Task: estimate the PBE result for orthorhombic Ti$_{3}$Co$_{2}$Ni$_{2}$Si$_{5}$ in Pmm2, #25.
Answer: a-axis lattice constant 3.834 Å, cell length b 3.898 Å, unit cell dimension c 11.37 Å, volumetric mass density 5.073 g cm⁻³ and mean distance to the closest neighbouring atom 2.372 Å

Q: What does PBEsol give for cubic SnAsO$_{3}$ in Fm-3m, #225?
A: The average volume per atom is 12.2 Å³/atom.

Q: What does PBEsol give for monoclinic CuAl$_{2}$B$_{6}$ in C2/m, #12 (-2.4% biaxial strain in the (001) plane)?
A: The a-axis lattice constant is 8.056 Å, the cell length b is 2.932 Å, the unit cell dimension c is 6.302 Å, the volumetric mass density is 4.092 g cm⁻³, the mean distance to the closest neighbouring atom is 1.901 Å and the minimum first-shell coordination distance d$_{min}$ of Al is 2.289 Å.

Task: estimate the SevenNet-0 (machine-learned potential) result for orthorhombic La$_{3}$TiAl$_{2}$O$_{9}$ in Cmmm, #65 (+0.8% biaxial strain in the (001) plane).
Answer: average volume per atom 11.6 Å³/atom

Task: estimate the LDA result for orthorhombic BaSnZr$_{2}$O$_{6}$ in Pmm2, #25 (remark: doubtful).
Answer: m$_{h}$* (harmonic average over directions) 2.969 m_e

Task: estimate the GW (G₀W₀@PBE) result for orthorhombic ordered LiCl$_{0.75}$Br$_{0.25}$ in Cmmm, #65 (-3% uniaxial strain along [100]).
Answer: calculated lowest direct band-gap energy E$_{dir}$ 8.047 eV

Task: estimate the revPBE result for monoclinic TaNb$_{2}$N$_{3}$ in C2/m, #12 (at 5 GPa).
Answer: average volume per atom 10.8 Å³/atom

Q: What does PBEsol give for TiN?
A: The density of electronic states g(E) within roughly 0.2 eV on either side of the Fermi level is 0.403 states/eV per atom, the average band velocity magnitude at E$_{F}$ is 7.338 10⁵ m/s, the Hill shear modulus is 199.2 GPa, the VRH Young's modulus is 490.2 GPa, the C$_{11}$ is 645.2 GPa and the C$_{12}$ is 132.3 GPa.
When it is measured, the shear modulus is 176.2 GPa, the Young's modulus is 450 GPa (298 K), the C11 is 625 GPa (cubic) and the C12 is 165 GPa (cubic).

Task: estimate the PBEsol result for orthorhombic CrB (+1% uniaxial strain along [010]).
Answer: density of electronic states g(E) within roughly 0.2 eV on either side of the Fermi level 0.671 states/eV per atom, average band velocity magnitude at E$_{F}$ 3.387 10⁵ m/s, strain energy 1.360 meV/atom and σ$_{uniaxial}$ (tensile > 0) 5.348 GPa

Q: What does PBE give for hexagonal ScCdSi in P-6m2, #187?
A: The volumetric mass density is 5.367 g cm⁻³, the mean distance to the closest neighbouring atom is 2.736 Å, the a-axis lattice constant is 4.488 Å, the unit cell dimension c is 6.580 Å and the average nearest-neighbor distance at the 3-coordinate Cd site is 2.611 Å.

Q: What does SevenNet-l3i5 (machine-learned potential) give for IrPtCo2Cu2 in P3m1 (+1% uniaxial strain along [0001])?
A: The average volume per atom is 12.8 Å³/atom.

Task: estimate the PET-OMat-S (machine-learned potential) result for rhombohedral Ba$_{2}$LaSbO$_{6}$ in R-3, #148 (+2% biaxial strain in the (0001) plane).
Answer: strain energy 7.911 meV/atom and average of the two in-plane principal stresses (tension taken as positive) 3.820 GPa

Q: What does rVV10 give for orthorhombic B$_{2}$NP in Amm2, #38 (at 3 GPa)?
A: The calculated lowest direct band-gap energy E$_{dir}$ is 1.105 eV.

Task: estimate the PET-MAD-S 1.6+D3(BJ) (machine-learned potential) result for rhombohedral ordered MgS$_{0.6}$Se$_{0.4}$ in R3m, #160.
Answer: average volume per atom 23.7 Å³/atom

Task: estimate the PET-OMat-S (machine-learned potential) result for orthorhombic ordered NiGe$_{0.5}$Si$_{0.5}$ in Pmn2$_{1}$, #31 (-1% biaxial strain in the (001) plane).
Answer: strain energy 1.725 meV/atom and average of the two in-plane principal stresses (tension taken as positive) -2.180 GPa

Task: estimate the RPBE+D3 result for wurtzite AlP.
Answer: C$_{33}$ 181.0 GPa and C$_{44}$ 37.11 GPa

Task: estimate the LDA result for BiSbTe3 in P21/m (-0.5% biaxial strain in the (001) plane).
Answer: average volume per atom 32.2 Å³/atom

Q: What does PET-OMAD-S (machine-learned potential) give for hexagonal SnP in P-6m2, #187?
A: The average volume per atom is 21.3 Å³/atom.

Q: What does PBEsol give for β-tin Si?
A: The density of electronic states g(E) within roughly 0.2 eV on either side of the Fermi level is 0.353 states/eV per atom, the average band velocity magnitude at E$_{F}$ is 12.71 10⁵ m/s, the Hill shear modulus is 51.15 GPa, the VRH Young's modulus is 133.8 GPa, the energy difference ΔE with respect to the Cmcm phase is 94.49 meV/atom and the polycrystalline Poisson's ratio ν (Hill average) is 0.308.
Experiment gives Si (Fd-3m) a shear modulus of 66.6 GPa (isotropic aggregate from single-crystal elastic constants), a Young's modulus of 165 GPa (bulk) and a Poisson's ratio of 0.279.

Task: estimate the PBE+D3(BJ) result for VPtSe2Te2 in Pm.
Answer: average volume per atom 21.9 Å³/atom

Task: estimate the PBE result for Pt2PdNiSi4 in Pm (at 5 GPa).
Answer: a-axis lattice constant 5.456 Å, cell length b 3.513 Å, unit cell dimension c 5.899 Å, volumetric mass density 9.806 g cm⁻³, mean distance to the closest neighbouring atom 2.378 Å and minimum first-shell coordination distance d$_{min}$ of Pt 2.361 Å

Q: What does PBE+SOC give for rhombohedral AuAlTe$_{2}$ in R3m, #160?
A: The density of electronic states g(E) within roughly 0.2 eV on either side of the Fermi level is 0.202 states/eV per atom and the average band velocity magnitude at E$_{F}$ is 3.480 10⁵ m/s.

Task: estimate the PBEsol result for tetragonal KIr$_{4}$O$_{8}$ in I4/m, #87 (-3% biaxial strain in the (001) plane).
Answer: density of electronic states g(E) within roughly 0.4 eV on either side of the Fermi level 0.504 states/eV per atom

Q: What does RPBE give for tetragonal ordered Sc$_{0.6}$In$_{0.4}$N in I4/mmm, #139 (+1% biaxial strain in the (001) plane)?
A: The average volume per atom is 12.6 Å³/atom.

Q: What does PBE give for tetragonal RbBa$_{4}$Sb$_{3}$O in I4/mcm, #140 (+2% biaxial strain in the (001) plane)?
A: The strain energy is 4.114 meV/atom and the average of the two in-plane principal stresses (tension taken as positive) is 0.879 GPa.

Task: estimate the r²SCAN result for cubic LiIn in Pm-3m, #221 (on the lattice of LiPb).
Answer: compression modulus 18 GPa
When unstrained LiIn (NaTl type, Fd-3m) is measured, the bulk modulus is 39 GPa.

Q: What does PET-OMat-S (machine-learned potential) give for LaScAl2O6 in R32?
A: The average volume per atom is 10.5 Å³/atom.

Q: What does PBEsol give for rhombohedral NaCrSe$_{2}$ in R-3m, #166 (+1.5% shear strain between [0001] and [1-100])?
A: The highest spin magnetic moment among all atomic sites is 2.794 μ_B, the strain energy is 0.382 meV/atom and the shear stress component is 0.422 GPa.
In experiments on unstrained NaCrSe2 (R-3m), the ordered moment is 2.36 μB (for Cr, powder neutron diffraction).

Task: estimate the HSE06@PBE result for monoclinic ordered Si$_{2.5}$Ge$_{0.5}$N$_{4}$ in Pm, #6 (+1.5% biaxial strain in the (001) plane).
Answer: calculated E$_{g}$ 5.19 eV

Task: estimate the mBJ result for chalcopyrite ZnGeP$_{2}$.
Answer: m$_{h}$* (harmonic average over directions) 0.285 m_e
In experiments on ZnGeP2 (I-42d), the hole mass is 0.5 m_e (chalcopyrite).

Q: What does HSE03 give for monoclinic Cu$_{4}$SiCO$_{6}$ in C2, #5?
A: The calculated E$_{g}$ is 2.72 eV.

Task: estimate the PET-OMat-S (machine-learned potential) result for tetragonal Ga$_{3}$N$_{2}$Sb in I-4m2, #119.
Answer: average volume per atom 16.8 Å³/atom